hybrid DFT (HSE06) gives an Al$_{La}$-O$_{i}$ pair in hexagonal La$_2$O$_3$ (charge +1, spin 1/2, about C1 symmetry, nucleus: La with 8 O at 2.31 to 2.97 Å, 2.97 Å from the atom with the most spin) (remark: the isotropic part lacks core polarization) a smallest-magnitude principal value of the HFC tensor A(¹³⁹La) of -8.97 MHz, a lanthanum-139 principal hyperfine constant A$_2$ (second largest in magnitude) of -11.6 MHz and an eigenvalue of the ¹³⁹La hyperfine interaction tensor with the largest absolute value of -15.8 MHz.